Task: estimate the r2SCAN+rVV10 result for Nb1 Ta5 (space group Cmmm, #65).
Answer: volume 18 Å³/atom